hydroxylated (-111) face of monoclinic-phase HfO₂ bearing 2.3 terminal and 2.3 bridging OH groups per square nanometer, surface O atom (bonded to 2 Hf, and to Hf of the adsorbate; accepting an H bond from O; 0.6 Å below the adsorbate-free surface's top heavy atom) beside intact adsorbed HfBr4, areal coverage of 0.76 per square nanometer by r2SCAN+rVV10 (remark: at best metastable, as a reacted form is lower; a bond of the surface opens) -> d_min(O–Hf) 2.13 angstrom, longest O–Hf bond 2.27 angstrom, O–Hf(ads) bond length 1.96 angstrom, H···acceptor distance of the hydrogen bond accepted from O 1.75 angstrom